First-principles data

| Compound | Space group | System | Theory | Remark | Result |
|---|---|---|---|---|---|
| Hf2PtSe6Te2V | Pm, no. 6 | - | r2SCAN+D3(BJ) | - | volume 24.6 Å3/atom |
| HfTiTe4 | Imma | (110) surface, 8.3 Å film | HSE06 | doubtful | theoretical Eg 0.33 eV |
| AuBa2P | R3m, no. 160 | (11-20) face, 9.1 Å film | HSE06 | - | mean nearest-neighbour distance 2.979 Å; slab thickness between the outermost nuclei 6.701 Å; shortest interatomic contact 2.851 Å |
| As2Fe4Sc | P4_2/mnm, no. 136 | (100) face, 3.5 Å film | MGGAC | doubtful | electron work function 4.50 eV |
| AlB2CoMn | Amm2, no. 38 | (010) face, 10.1 Å film | r²SCAN | - | theoretical Eg 0.00 eV |
| Pd3Te | I-4, no. 82 | (110) face, 14.4 Å film | r²SCAN | - | surface energy per unit area 0.61 J/m^2 |
| Cu2SeSiTe2 | Cmc2_1, no. 36 | (010) face, 3.5 Å film | r²SCAN | - | IP 4.94 eV |
| CsS3V | P-1, no. 2 | - | HSE06 | - | largest local spin magnetic moment μ_spin 1.139 μB |